Computed values

Within LDA, BiK3O4(100) [P-1, no. 2] (12.1 Å thick film) is found to have an EA of 3.26 eV. Within HSE06, ZnCd3S2Te2(11-20) [P3m1, no. 156] (4.3 Å thick film) is found to have an EA of 3.13 eV. Within r2SCAN, KCsSiH6(110) [F-43m, no. 216] (5.7 Å thick film) is found to have an EA of 1.48 eV. A neutral Se vacancy (site 7 of 8) in a sheet of Mo5Se8Te2 (30-atom cell) was studied in HSE06@PBE, where its EA equals 3.96 eV. A sheet of CoTeI [C2/m, no. 12] (2L) was studied in TM, where its EA equals 4.24 eV. The (101) surface of Tl2PtCl4Br2 [I4/mmm] (22.8 Å film) was studied in HISS, where its EA equals 4.74 eV. Within r2SCAN, Sc3NO3(010) [P21/m, no. 11] (6.3 Å thick film) is found to have an EA of 2.14 eV. anticotunnite Li2O(010) (6.2 Å thick film) was studied in HSE06, where its EA equals 0.96 eV. The (010) surface of NaGaO2 [Pna21] (3.6 Å film) was studied in HSE06, where its EA equals 2.60 eV. Within r2SCAN, Ag2GeS2Te(010) [Imm2, no. 44] (5.9 Å thick film) is found to have an EA of 4.50 eV. Within r2SCAN, SnHg2SiAs4(100) [I-4, no. 82] (15.0 Å thick film) is found to have an EA of 4.22 eV. TiLi2O3(010) [C2/c, no. 15] (12.8 Å thick film) was studied in HSEsol, where its EA equals 4.03 eV. A sheet of MoSeTe [Imm2] (2 layers) was studied in HSE06, where its EA equals 3.83 eV. Within HISS, the (110) surface of HgZn2S3 [P21] (3.8 Å film) is found to have an EA of 3.19 eV. HgBa2O2Br2(010) [C2/m, no. 12] (8.5 Å thick film) was studied in PBEsol, where its EA equals 2.04 eV. Sc2Te3(010) [C2/m, no. 12] (12.2 Å thick film) was studied in LDA, where its EA equals 4.43 eV.